DFT results

NaTaWO6 in Imma by DFT (r2SCAN) → density 5.81 g/cm³, ΔE vs. competing phases 42 meV atom⁻¹, atomisation energy per atom 6.39 eV atom⁻¹
MgO in Fm-3m by r2SCAN+rVV10 → formation enthalpy -3.03 eV atom⁻¹; vs lab value: formation enthalpy = -601.6 kJ/mol (298 K, microcrystal)